{"compound": "bond-breaking step SiI₃CH₃* → CH₃* + SiI₃* on C54-TiSi₂(131) (a < b < c) terminated in Si/Ti", "method": "harmonic transition-state theory on RPBE//rev-vdW-DF2", "remark": "it probably has a faster way to split; only an estimate, as no saddle converged", "log10 of the backward rate constant in site⁻¹ s⁻¹ at 300 °C and unit coverages": 5.2, "log10 of the reactive sticking coefficient at 300 °C": -2.1}
{"compound": "the reaction CH3OH* → CH2OH* + H* on Ru(10-15) precovered with 5.9 C2H5 per nm²", "system": "1.35 nm² cell", "method": "harmonic transition-state theory on optB88-vdW//rev-vdW-DF2", "remark": "the same calculation in rev-vdW-DF2 missed its lab check on clean surfaces' barriers; the layer rearranges into a higher form than its reference, and a lower one may exist; the layer rearranges into a lower form than its reference; the layer has a lower arrangement that the search missed; the barrier may be too high, as the path starts above the reactants' lowest state; the search may have missed a lower arrangement of the layer", "log10 of the backward rate constant in site⁻¹ s⁻¹ at 300 °C and unit coverages": 4.0}
{"compound": "the reaction Al(CH3)3* → Al(CH3)2* + CH3* on Al/Ni-terminated NiAl(110) precovered with 3.2 PF3 per nm²", "system": "0.94 nm² cell", "method": "harmonic transition-state theory on rev-vdW-DF2", "remark": "this method missed its lab check on clean surfaces' barriers", "log10 of the backward rate constant in site⁻¹ s⁻¹ at 300 °C and unit coverages": 7.5, "base-10 logarithm of the reaction probability per incident gas molecule at 300 °C, if not blocked by the layer": -3.7}
{"compound": "Si₃H₈(ads) → SiH₃SiH₂SiH₂(ads) + H(ads) on Si-terminated NiSi₂(111), PF₃-precovered at 1.7 nm⁻²", "system": "1.15 nm² surface supercell", "method": "harmonic transition-state theory on optB88-vdW//rev-vdW-DF2", "remark": "the same calculation in rev-vdW-DF2 missed its lab check on clean surfaces' barriers; an adsorbed state may be short-lived; only an estimate, as no saddle converged", "log10 of the backward rate constant in site⁻¹ s⁻¹ at 300 °C and unit coverages": -0.1}
{"compound": "surface reaction SiI₃OCH₃_ad → SiI₂OCH₃_ad + I_ad on Si-terminated NbSi₂(10-12) in the presence of 11.7 coadsorbed O per nm²", "system": "1.53 nm² surface supercell", "method": "harmonic transition-state theory on rev-vdW-DF2", "remark": "this method missed its lab check on clean surfaces' barriers; the surface itself rearranges; the layer rearranges into a lower form than its reference; the layer rearranges into a higher form than its reference, and a lower one may exist; the layer has a lower arrangement that the search missed; may include a further rebuilding of the surface", "log10 of the backward rate constant in site⁻¹ s⁻¹ at 300 °C and unit coverages": -4.8}
{"compound": "the reaction Ir(MeCp)(chd)* + O* → Ir(cyclo[CH2CHCHCHCHCH])(MeCp)* + OH* on Ir(100)", "system": "chd: 1,3-cyclohexadiene", "method": "harmonic transition-state theory on rev-vdW-DF2", "remark": "this method missed its lab check on barriers; a bond is so stretched that an adsorbate may be little more than its pieces; an adsorbate's ring lies on the surface, and has nearly left its metal; DFT didn't follow the whole path", "log10 of the backward rate constant in site⁻¹ s⁻¹ at 300 °C and unit coverages": -2.8}
{"compound": "the reaction CO2* → CO* + O* on Rh(111) precovered with 9.9 O per nm²", "system": "1.01 nm² cell", "method": "harmonic transition-state theory on rev-vdW-DF2", "remark": "this method missed its lab check on clean surfaces' barriers; the layer rearranges into a higher form than its reference, and a lower one may exist; the search may have missed a lower arrangement of the layer", "log10 of the backward rate constant in site⁻¹ s⁻¹ at 300 °C and unit coverages": 3.0}
{"compound": "AlH(CH₃)₂* → AlH(CH₃)* + CH₃* on Ru-precovered, Al-terminated RuAl(100) (22.3 Ru/nm²)", "system": "1.07 nm² surface supercell", "method": "harmonic transition-state theory on optB88-vdW//rev-vdW-DF2", "remark": "the same calculation in rev-vdW-DF2 missed its lab check on clean surfaces' barriers; a bond is so stretched that an adsorbate may be little more than its pieces; the program warned about an electronic state; the surface itself rearranges; the layer rearranges into a lower form than its reference; the layer has a lower arrangement that the search missed; the layer is metastable; further bonds break past the saddle", "log10 of the backward rate constant in site⁻¹ s⁻¹ at 300 °C and unit coverages": 7.5}
{"compound": "cleavage of SiH₃Cl* into SiH₂Cl* and H* on CoSi(100) with Co/Si termination and 1.9 preadsorbed Cp per nm²", "system": "1.56 nm² surface supercell", "method": "harmonic transition-state theory on rev-vdW-DF2", "remark": "this method missed its lab check on clean surfaces' barriers", "log10 of the backward rate constant in site⁻¹ s⁻¹ at 300 °C and unit coverages": 7.9, "base-10 logarithm of the reaction probability per incident gas molecule at 300 °C, if not blocked by the layer": 0.0}
{"compound": "surface step Rh(C₂H₄)₂(ads) → Rh(C₂H₄)(ads) + C₂H₄(ads) on Al/Rh-terminated RhAl(110) with a preadsorbed AlCl coverage of 5.9 nm⁻²", "system": "1.01 nm² surface supercell", "method": "harmonic transition-state theory on optB88-vdW//rev-vdW-DF2", "remark": "the same calculation in rev-vdW-DF2 missed its lab check on clean surfaces' barriers; an adsorbed state may be short-lived; the barrier may be too high, as the path starts above the reactants' lowest state; the layer rearranges into a higher form than its reference, and a lower one may exist; the barrier may be too low, as DFT didn't follow the whole path", "log10 of the backward rate constant in site⁻¹ s⁻¹ at 300 °C and unit coverages": -15.3}
{"compound": "Al(iPr-amd)Cl₂* → AlCl₂* + iPr-amd* on the Al-terminated Ni₂Al₃(10-11) surface", "system": "iPr-amd: N,N'-diisopropylacetamidinate", "method": "harmonic transition-state theory on RPBE//rev-vdW-DF2", "log10 of the backward rate constant in site⁻¹ s⁻¹ at 300 °C and unit coverages": -2.9, "log10 of the reactive sticking coefficient at 300 °C": -16.2}
{"compound": "reaction Al(CH3CH(CH2)CH3)3I* + Cu* → Al(CH3CH(CH2)CH3)2I* + Cu(CH3CH(CH2)CH3)* on Al/Cu-terminated θ-CuAl2(101)", "method": "harmonic transition-state theory on RPBE//rev-vdW-DF2", "remark": "a bond is so stretched that an adsorbate may be little more than its pieces", "log10 of the backward rate constant in site⁻¹ s⁻¹ at 300 °C and unit coverages": 1.6}
{"compound": "Al(C₂H₅)₃I(ads) → Al(C₂H₅)₂I(ads) + C₂H₅(ads) on mixed-terminated (Al/Sc) Al₃Sc(111)", "method": "harmonic transition-state theory on rev-vdW-DF2", "remark": "this method missed its lab check on barriers; an adsorbate has partly split; the barrier may be far too high, as the top wasn't joined to the reactant; no saddle, as the path falls straight to the products", "log10 of the backward rate constant in site⁻¹ s⁻¹ at 300 °C and unit coverages": 2.0}
{"compound": "surface reaction SiH₂Cl₂* ⟶ SiHCl₂* + H* over Si-terminated MnP-type RhSi (011) (b < a < c) bearing 12.6 Si per nm² of precoverage", "system": "1.58 nm² surface supercell", "method": "harmonic transition-state theory on RPBE//rev-vdW-DF2", "remark": "the search may have missed a lower arrangement of the layer", "log10 of the backward rate constant in site⁻¹ s⁻¹ at 300 °C and unit coverages": 0.9, "log10 of the reactive sticking coefficient at 300 °C": -11.5}
{"compound": "reaction Ni(iPr-dad)2* + O* → Ni(CH3CH(CH3)NCHCHNC(CH3)CH3)(iPr-dad)* + OH* on Ni(111)", "system": "iPr-dad: 1,4-diisopropyl-1,4-diazabutadiene", "method": "harmonic transition-state theory on r2SCAN+rVV10//rev-vdW-DF2", "remark": "the same calculation in rev-vdW-DF2 missed its lab check on barriers; its magnetic state may differ from rev-vdW-DF2's; close to its periodic image, so may depend on the cell's size", "log10 of the backward rate constant in site⁻¹ s⁻¹ at 300 °C and unit coverages": -5.1}
{"compound": "SiH₄* dissociation into SiH₃* + H* on the Mo(110) surface at an acac coverage of 1.7 nm⁻²", "system": "1.75 nm² cell, acac: acetylacetonate", "method": "harmonic transition-state theory on RPBE//rev-vdW-DF2", "remark": "an adsorbed state may be short-lived; the search may have missed a lower arrangement of the layer; no saddle, as the path falls straight to the products", "log10 of the backward rate constant in site⁻¹ s⁻¹ at 300 °C and unit coverages": 7.0}
{"compound": "the reaction Al(CH3)* → Al* + CH3* on Al-terminated Al3Ti(110) precovered with 10.7 C per nm²", "system": "1.4 nm² cell", "method": "harmonic transition-state theory on optB88-vdW//rev-vdW-DF2", "remark": "the same calculation in rev-vdW-DF2 missed its lab check on clean surfaces' barriers; the surface itself rearranges; the layer rearranges into a lower form than its reference; the layer has a lower arrangement that the search missed; the saddle has no imaginary mode on a rigid slab; may include a further rebuilding of the surface", "log10 of the backward rate constant in site⁻¹ s⁻¹ at 300 °C and unit coverages": 6.9}
{"compound": "dissociation of SiBr₃I* into SiBr₂I* and Br* on the Si-terminated HfSi(210) surface (lattice parameters b < c < a)", "method": "harmonic transition-state theory on optB88-vdW//rev-vdW-DF2", "remark": "the same calculation in rev-vdW-DF2 missed its lab check on barriers; a lower path, on which other bonds change too, may exist; the barrier may be too low, as DFT didn't follow the whole path; it probably has a faster way to split", "log10 of the backward rate constant in site⁻¹ s⁻¹ at 300 °C and unit coverages": 1.7, "log10 of the reactive sticking coefficient at 300 °C": 0.0}
{"compound": "cleavage of SiH₂I₂* into SiH₂I* + I* on a tetragonal MoSi₂(112) slab terminated by Si and pre-covered by 1.8 C₆H₆ per nm²", "system": "1.65 nm² surface supercell", "method": "harmonic transition-state theory on RPBE//rev-vdW-DF2", "remark": "an adsorbed state may be short-lived", "log10 of the backward rate constant in site⁻¹ s⁻¹ at 300 °C and unit coverages": 1.6}
{"compound": "elementary reaction cyclo[CH(SiI₃)CHCHCHCH]_ads → cyclo[CH(SiI₂)CHCHCHCH]_ads + I_ads over Ni/Si-terminated NiSi(010) (axis setting b < a < c)", "method": "harmonic transition-state theory on rev-vdW-DF2", "remark": "this method missed its lab check on barriers; a bond is so stretched that an adsorbate may be little more than its pieces", "log10 of the backward rate constant in site⁻¹ s⁻¹ at 300 °C and unit coverages": -4.6}
{"compound": "the reaction Si2H6* → SiH3SiH2* + H* on Si-terminated Mo3Si(110) precovered with 17.7 F per nm²", "system": "1.35 nm² cell", "method": "harmonic transition-state theory on rev-vdW-DF2", "remark": "this method missed its lab check on clean surfaces' barriers; the surface itself rearranges; the layer rearranges into a higher form than its reference, and a lower one may exist; an adsorbed state may be short-lived", "log10 of the backward rate constant in site⁻¹ s⁻¹ at 300 °C and unit coverages": 5.5}
{"compound": "bond cleavage in adsorbed SiH₃N(C(CH₃)(NCH(CH₃)₂))(CH(CH₃)₂) yielding the adsorbates SiH₂N(C(CH₃)(NCH(CH₃)₂))(CH(CH₃)₂) and H on CoSi₂(110) with mixed Co/Si termination", "method": "harmonic transition-state theory on r2SCAN+rVV10//rev-vdW-DF2", "remark": "the same calculation in rev-vdW-DF2 missed its lab check on barriers; it probably has a faster way to split", "log10 of the backward rate constant in site⁻¹ s⁻¹ at 300 °C and unit coverages": -5.4, "log10 of the reactive sticking coefficient at 300 °C": -2.9}
{"compound": "dissociation of adsorbed OH into adsorbed H and O on Si/Ti-terminated Ti₅Si₃(0001)", "method": "harmonic transition-state theory on optB88-vdW//rev-vdW-DF2", "remark": "the same calculation in rev-vdW-DF2 missed its lab check on barriers; the program warned about an electronic state; an adsorbed atom has sunk below the surface", "log10 of the backward rate constant in site⁻¹ s⁻¹ at 300 °C and unit coverages": -13.4}
{"compound": "SiH₄* scission to SiH₃* + H* over Ni-terminated δ-phase Ni₂Si (100) (lattice axes b < a < c) carrying 5.7 preadsorbed CO per nm²", "system": "1.05 nm² surface supercell", "method": "harmonic transition-state theory on RPBE//rev-vdW-DF2", "remark": "the layer rearranges into a higher form than its reference, and a lower one may exist; no saddle was found on the path", "log10 of the backward rate constant in site⁻¹ s⁻¹ at 300 °C and unit coverages": 13.1, "base-10 logarithm of the reaction probability per incident gas molecule at 300 °C, if not blocked by the layer": 0.0}